[r²SCAN+rVV10] hydroxylated m-HfO₂(1̄11) surface with 2.3 nm⁻² terminal and 2.3 nm⁻² bridging OH, reaction O-H* + GeBr4 → O-GeBr3* + HBr (first ligand exchange), 1.31 nm² supercell: highest occupied level of the slab relative to the vacuum level before the reaction = -7.02 eV, vacuum-aligned lowest empty level of the slab before the surface reaction = -2.18 eV
[HSE06 on r²SCAN geometries] amorphous indium gallium oxide with an atomic In:Ga ratio of 2:1, In atom (bonded to 6 O at 2.16 to 2.31 Å), quenched, defect-free, sample ID 8 (remark: such values missed their lab check, which had only other elements; a learned potential made the glass): C_Q (e²qQ/h) of ¹¹⁵In = 227 MHz